- orthorhombic LaCo₂SiN (Cmcm): DFT (LDA) density of states within about 0.4 eV of the Fermi level 0.884 states/eV per atom, spin polarisation near the Fermi level -1.75 %, largest spin moment on one atom 0.387 μB
- tetragonal LaIr₂B₂N (I4/mmm), S dopant on a N site (S_N), 1 in every 5 substituted: BEEF-vdW density of states within about 0.4 eV of the Fermi level 0.180 states/eV per atom
- tetragonal intermetallic TiNbMo₆ (P4/mmm), neutral Mo-on-Nb antisite defect (Mo_Nb), 32 atoms/cell: DFT (r2SCAN) density of states within about 0.4 eV of the Fermi level 0.601 states/eV per atom
- cubic intermetallic MgHfNiZn (F-43m): optB86b-vdW density of states within about 0.4 eV of the Fermi level 0.534 states/eV per atom
- orthorhombic titanium tin nitride (Ti₃SnN) (Cmcm), Mo dopant on a Ti site (Mo_Ti) (15-fold site), 1 in every 18 substituted: DFT (r2SCAN) density of states within about 0.4 eV of the Fermi level 0.609 states/eV per atom
- orthorhombic copper palladium oxide (Cu₂Pd₃O₈) (Imm2): WC density of states within about 0.4 eV of the Fermi level 0.425 states/eV per atom
- CoGaSn (Ima2): BEEF-vdW density of states within about 0.4 eV of the Fermi level 0.809 states/eV per atom
- V4AuC3 (P63/mmc): hybrid DFT (HSE06) density of states within about 0.4 eV of the Fermi level 0.387 states/eV per atom, shear modulus (Hill average) 116.4 GPa, Young's modulus (Hill average) 303.1 GPa, elastic constant C11 482.4 GPa, elastic constant C12 180.9 GPa, elastic constant C13 141.0 GPa
- cubic intermetallic YIn₇ (Fm-3m), neutral O interstitial defect (Oᵢ), 32 atoms/cell: DFT (r2SCAN) density of states within about 0.4 eV of the Fermi level 0.457 states/eV per atom
- hexagonal barium strontium platinum boride (BaSrPt₈B₂) (P6/mmm): hybrid DFT (HSE06) density of states within about 0.4 eV of the Fermi level 0.359 states/eV per atom
- cubic rhodium platinum silicide (RhPtSi) (F-43m): revTPSS density of states within about 0.4 eV of the Fermi level 0.325 states/eV per atom
- orthorhombic Cu₃SbTe₄ (Pmn2₁): hybrid DFT (HSE06) density of states within about 0.4 eV of the Fermi level 0.218 states/eV per atom
- hexagonal Ti₄GaC₂As (P-6m2): hybrid DFT (HSE06) density of states within about 0.4 eV of the Fermi level 0.370 states/eV per atom
- BaLaSb (I4/mmm): HSEsol density of states within about 0.4 eV of the Fermi level 0.875 states/eV per atom
- LiNbO3-type LiReO₃, neutral vacancy on the Re sublattice (V_Re), 40 atoms/cell: DFT (r2SCAN) density of states within about 0.4 eV of the Fermi level 0.323 states/eV per atom
- orthorhombic intermetallic LaHfAu₂Ga₂ (Amm2), neutral vacancy on the Ga sublattice (V_Ga), 24 atoms/cell: hybrid DFT (HSE06) (remark: doubtful: the average over energy may be far from the value at the Fermi level itself, and can even change the other way) density of states within about 0.4 eV of the Fermi level 0.493 states/eV per atom
- monoclinic lanthanum iridium rhodium oxide (La₆IrRhO₁₄) (C2/m): DFT (r2SCAN) density of states within about 0.4 eV of the Fermi level 0.228 states/eV per atom, spin polarisation near the Fermi level -68.99 %, largest spin moment on one atom 1.232 μB
- orthorhombic zirconium niobium antimonide (ZrNbSb) (Pnma), neutral vacancy on the Sb sublattice (V_Sb), 24 atoms/cell: hybrid DFT (HSE06) density of states within about 0.4 eV of the Fermi level 0.455 states/eV per atom
- Mo2GaC MAX phase (P63/mmc), Sb substituting for Mo, 1 in 16: DFT (PBEsol) density of states within about 0.4 eV of the Fermi level 0.596 states/eV per atom
- L12 Ag₃In: r2SCAN+SOC (remark: doubtful) density of states within about 0.4 eV of the Fermi level 0.310 states/eV per atom
- tetragonal intermetallic TiCo₂Al₅ (I4/mmm), Ni dopant on a Co site (Ni_Co), 1 in every 8 substituted: DFT (PBEsol) density of states within about 0.4 eV of the Fermi level 0.485 states/eV per atom
- NiAs-type NbS (P63/mmc), N substituting for S, 1 in 18: rev-vdW-DF2 density of states within about 0.4 eV of the Fermi level 0.633 states/eV per atom
- hexagonal scandium zinc nitride (Sc₄ZnN₃) (P6₃/mmc), C dopant on a N site (C_N) (site 2 of 2), x_C = 5.56%: rVV10 density of states within about 0.4 eV of the Fermi level 0.420 states/eV per atom
- monoclinic Nb₄AsP₃ (Cm): hybrid DFT (HSE06) density of states within about 0.4 eV of the Fermi level 0.152 states/eV per atom
- trigonal ZrPtSe₂Te₂ (P3m1): hybrid DFT (HSE06) density of states within about 0.4 eV of the Fermi level 0.246 states/eV per atom
- tetragonal intermetallic Sc₂Pd₂Pb (P4/mbm), neutral N interstitial defect (Nᵢ), 30 atoms/cell: DFT (r2SCAN) density of states within about 0.4 eV of the Fermi level 0.503 states/eV per atom
- hexagonal intermetallic Ta₂RuFe₃ (P6₃/mmc): r2SCAN+rVV10 density of states within about 0.4 eV of the Fermi level 0.974 states/eV per atom, spin polarisation near the Fermi level 4.15 %, largest spin moment on one atom 2.529 μB
- rhombohedral titanium chromium carbide (Ti₃CrC₄) (R-3m): MVS density of states within about 0.4 eV of the Fermi level 0.323 states/eV per atom, spin polarisation near the Fermi level 46.53 %, largest spin moment on one atom 1.869 μB
- trigonal intermetallic Co₅Pd (P-3m1), Pt dopant on a Pd site (Pt_Pd), x_Pt = 25%: DFT (r2SCAN) density of states within about 0.4 eV of the Fermi level 0.819 states/eV per atom, spin polarisation near the Fermi level -66.34 %, net spin moment of the cell 36.73 μB, largest spin moment on one atom 1.955 μB
- cubic Hf₃ZrCN₃ (Pm-3m), As dopant on a N site (As_N), 1 in every 12 substituted: MS-B86bl density of states within about 0.4 eV of the Fermi level 0.286 states/eV per atom
- tetragonal CeRuSiH (P4/nmm), neutral vacancy on the Ce sublattice (V_Ce), 32 atoms/cell: DFT (PBEsol) density of states within about 0.4 eV of the Fermi level 1.725 states/eV per atom, spin polarisation near the Fermi level 23.52 %, net spin moment of the cell 2.245 μB, largest spin moment on one atom 0.373 μB
- Ti4Zr2C5 (R-3m), neutral Zr-on-Ti antisite (site 1 of 2), 33-atom cell: DFT (PBEsol) density of states within about 0.4 eV of the Fermi level 0.459 states/eV per atom